crystal  symmetry  system  method  remark  result
MgC2  #136  -  PET-MAD-S 1.6 (machine-learned potential)  -  V/N 12.9 Å3/atom
C16H22O8  #2  at 2 GPa  GW (G0W0@r²SCAN)  -  calculated electronic band gap 5.22 eV
Mn2B  Fddd  -  r²SCAN-L  -  mean density of states in a window of roughly ±0.4 eV centred on E_F 0.997 states/eV per atom
UCo5Si3  #123  -  HSE06  -  calculated electronic band gap 0.00 eV
ordered CsAlSe1.5S0.5  #6  -  HSE06  -  absorption edge at α = 10 μm⁻¹ 4.880 eV; R(589 nm) 11.47 %; refractive index at a wavelength of 589 nm 2.024; 589 nm extinction coefficient 0.000; refractive index at a wavelength of 193 nm 2.681; 193 nm extinction coefficient 1.305
hcp Lu  -  ε = +1.5% along [11-20], all other strain components zero  r²SCAN  -  ⟨d_NN⟩ 3.403 Å; shortest center-to-vertex distance in the Lu coordination polyhedron 3.403 Å; longest center-to-vertex distance in the Lu coordination polyhedron 3.557 Å
NaCaLuH6  #174  -  WC  doubtful  electron effective mass 1.08 m₀
Pd5Cu3  #123  -  PBEsol+SOC  -  mean density of states in a window of roughly ±0.2 eV centred on E_F 1.104 states/eV per atom